AgAlSi2As4 (space group I-4) by HSE06 hybrid DFT -> calculated band gap Eg 1.44 eV
Sr3Pu2O7 (space group Cmc21), (100) surface, slab: large by the study of adsorption in HSE06 (starting from r2SCAN+rVV10's structures) -> CO adsorption energy (HSE06) -0.98 eV
magnesium aluminum vanadium oxide MgAl8V3O16 (space group P1) by r2SCAN+U -> cell volume per atom 9.6 Å^3/atom
Mg6Ge9N16 (space group P1) by r2SCAN meta-GGA -> cell volume per atom 12.0 Å^3/atom